DFT results

Q: What does r2SCAN+rVV10 give for the ligand transfer F* + TiCl4 → Cl* + TiFCl3, which hands Cl to a top Zr atom (originally bonded to 5 F and 3 O; already with 2 Cl in place of as many F) on fluorinated m-ZrO₂(1̄11), F areal density 18.0 × 10¹⁴ cm⁻² (lateral cell area of 1.33 nm²) (remark: other bonds change too; the saddle covers only part of the step; the starting surface has a lower form; the surface is metastable, as it has a lower form)?
A: The Bader charge of the reacting F at the TS is -0.77 e, the Bader charge of the reacting Ti at the TS is 2.12 e and the Bader charge of the reacting Cl at the TS is -0.61 e.

Q: What does PBEsol give for ZrO₂ with the monoclinic P21/c structure and dual cation substitution by La (12.5%) and Mo (6.25%) (zero stress, one Zr₂₆La₄Mo₂O₆₄ special quasirandom structure (SQS)) (remark: not checked against measurements; the monoclinic phase is strongly distorted)?
A: The shortest axis of the pseudocubic unit cell is 5.181 Å, the intermediate axis length of the pseudocubic unit cell is 5.210 Å and the length of the longest pseudocubic cell edge is 5.444 Å.

Task: estimate the transition-state theory on r2SCAN+rVV10 result for a single W adatom on Cu(111) under 3% of biaxial compression (remark: not checked against measurements; only a scale, as the barrier is under 3 kT).
Answer: adatom hop rate per path along the easy diffusion direction at 25 °C 4.5e+11 s⁻¹, adatom hop rate per path along the easy diffusion direction at 100 °C 5.4e+11 s⁻¹, adatom hop rate per path along the easy diffusion direction at 250 °C 6.7e+11 s⁻¹ and adatom hop rate per path along the easy diffusion direction at 400 °C 7.6e+11 s⁻¹

Q: What does B3LYP-D4/C-PCM give for the first intermediate in the aqueous cleavage of the Al-P bond of Al(OH)2(H2O)-PH2 (a cluster model of AlP) by HBr (3 further explicit waters, etchant at 1 mol/L, its parts already together, a path on which the metal first binds the new group; at this point: with the bond whole and no new group other than water on the metal)?
A: The Al–P distance to the leaving group is 2.847 Å.

Q: What does r2SCAN+rVV10//rev-vdW-DF2 give for CH₂N(ads) on NiAl(100) with Al termination (remark: the same calculation in rev-vdW-DF2 missed its lab check)?
A: The formation energy relative to CH₄(g), NH₃(g) and H₂(g) is 0.66 eV.

Task: estimate the r2SCAN with HSE06 band edges + a polaron self-interaction correction result for a substitutional Li impurity at the Y site in YAG (yttrium aluminum garnet) (remark: the host's gap may be too narrow).
Answer: (2−/−) CTL above the VBM 2.23 eV and (2−/−) CTL below the CBM 4.02 eV

Task: estimate the rev-vdW-DF2 result for MoOCl₄* → MoCl₄* + O* on Mo(110) already carrying 10.7 × 10¹⁴ CO/cm² (simulation cell of 1.12 nm² in the surface plane) (remark: this method missed its lab check on clean surfaces' barriers; the layer rearranges into a higher form than its reference, and a lower one may exist; only an estimate, as no saddle converged; it binds differently on the clean surface).
Answer: transition-state energy relative to that on the clean surface, both referenced to the gas phase 5.64 eV

Q: What does HSE06 give for the Mn interstitial in alpha-arsenic(III) selenide?
A: The d_NN(Mn–Se) at q = +2 is 2.65 Å, the d_NN(Mn–Se) at q = 0 is 2.40 Å, the d_NN(Mn–Se) at q = -1 is 2.45 Å, the d_NN(Mn–Se) at q = -2 is 2.46 Å and the d_NN(Mn–Se) at q = -3 is 2.48 Å.

Task: estimate the r2SCAN+rVV10 result for t-phase Hf₀.₅Zr₀.₅O₂ (P42/nmc) with 6.25% Ag (cation-site basis) and 4.69% compensating O vacancies (O-site basis) (zero stress, one Hf₁₅Zr₁₅Ag₂O₆₁ special quasirandom structure (SQS)) (remark: the tetragonal cell is distorted, and is tetragonal only on average).
Answer: cell volume normalized per cation site 33.54 Å^3

Task: estimate the r2SCAN-D4/SMD//B3LYP-D4 result for the breaking of the Si-N bond in a cluster model of SiCN, SiF₃-N(CH₃)₂, on reaction with HF₂⁻ in the aqueous phase (1 M etchant, 3 more waters treated explicitly, associative channel) (remark: this method missed its lab check).
Answer: Gibbs free energy of the reactant complex relative to the separated reactants at 25 °C 28.8 kJ mol⁻¹, free energy of TS1 (Si–F formation with H transfer) relative to the isolated reactants at 25 °C 33.5 kJ mol⁻¹, ΔG of the first intermediate (adduct) vs. separated reactants at 25 °C -13.6 kJ mol⁻¹, TS2 free energy vs. free reactants (2 H transfers, 25 °C) -12.4 kJ mol⁻¹, ΔG of the second intermediate vs. separated reactants (adduct, 25 °C) -64.4 kJ mol⁻¹ and Gibbs energy ΔG of transition state 3 (silicon–fluorine bond formation) at 25 °C with respect to the reactants at infinite separation -49.9 kJ mol⁻¹

Q: What does HSE06 ΔSCF on r2SCAN+rVV10 geometries give for a Cl atom (in Cl2OV; bonded to V; accepting an H bond from O; Cl-V 2.24 Å) of the adsorbed product of the step O-H* + VOCl3 → O-VOCl2* + HCl on hydroxylated α-Al₂O₃(0001) surface with 15.3 bridging OH groups per nm² (adsorbed at an areal density of 0.73/nm²) (remark: not checked against measurements; the product may have lower forms)?
A: The Cl 2p3/2 XPS chemical shift referenced to the Cl atom bonded to V in the free VOCl₃ molecule is -3.61 eV.

Task: estimate the ωB97X-D3(BJ) result for the oxidative addition reaction RhCl(PF₃) + CH₃OH → RhH(CH₃O)Cl(PF₃) in the gas phase.
Answer: r(O···H) in the product (cleaved bond) 2.58 Å, O-H Mayer BO (cleaved bond, product) 0.02, r(Rh–O) for the bond formed in the product 1.89 Å, Mayer bond order (MBO) of the newly formed Rh–O bond in the product 0.81, r(Rh–H) for the bond formed in the product 1.50 Å and Mayer bond order (MBO) of the newly formed Rh–H bond in the product 0.91

Task: estimate the DD-PBE0 on HSE06 geometries result for a substitutional F impurity at the O site adjacent to a substitutional Ti impurity at the Hf site in ferroelectric orthorhombic hafnium dioxide (charge -1, spin 1, on the O site with 3 Hf at a mean 2.10 Å, about C1 symmetry, nucleus: Hf with 7 O at 2.06 to 2.22 Å, 3.37 Å from the atom with the most spin) (remark: the electron may be partly the host's own).
Answer: spin-up minus spin-down electron count in the atom's Voronoi cell 0.009 electrons

Task: estimate the PBEsol on r2SCAN geometries result for Na impurity in RuTi (Pm3̄m, cubic) (chemical potentials bounded by the elemental phases or spontaneous vacancy formation, competing compounds not considered) (remark: the same calculation in r2SCAN missed its lab check; may not be converged with the cell's size; this route is in doubt).
Answer: activation energy for Ti-vacancy-mediated diffusion at equilibrium under Ru-rich conditions, referenced to the most stable site 5.22 eV and Ti-rich equilibrium activation enthalpy of diffusion via V_Ti, with its most stable site as the zero of energy 7.63 eV

Task: estimate the PW6B95-D3(BJ)//ωB97X-D3(BJ) result for the gas-phase protolysis Ta((CH3)3CN)(N(CH3)2)3 + (CH3)2NNH2 → Ta(CH3N(CH3)NH)((CH3)3CN)(N(CH3)2)2 + HN(CH3)2 (remark: the same calculation in ωB97M-V missed its lab check on activation energies).
Answer: singlet TS enthalpy relative to isolated reactants (T = 298 K) 17.4 kJ mol⁻¹

Q: What does ωB97X-D3(BJ) give for gaseous Y(NH2)(NMe2)2 (name: amidobis(dimethylamido)yttrium)?
A: The zero-point energy is 5.070 eV.